First-principles data

At the r2SCAN on r2SCAN+rVV10 geometries level, intact adsorbed TiBr4 on α-cristobalite SiO2(101) with OSiMe3 and OH coverages of 2.4 and 2.4 nm⁻² (coverage 0.61 per nm²) (remark: one of several forms of this termination) shows an adsorption-induced vacuum level shift ΔE_vac (relative to the surface without adsorbate) of 0.46 eV.